crystal, space group, case, method, mean electron effective mass [m_e]
SnSi7C8, Pm, +4.5% shear strain between [010] and [100], GGA-PBEsol, 0.35
orthorhombic MgPb2Se2Te, #44, -, GGA-PBEsol, 0.18
hexagonal Sc2O2S, #194, +0.5% uniaxial strain along [1-100], rSCAN, 0.79
rhombohedral Ge7Si5, #146, -, r²SCAN, 0.28
orthorhombic TiSiO4, #65, -, PBEsol+U, 0.89
NbVO5, Cm, at 4 GPa, GGA-PBE, 1.36
cubic LaAlO3, Pm-3m, "+3% uniaxial strain along [110], other dimensions held", WC, 0.56
tetragonal CaMgNH, #119, -, WC, 0.41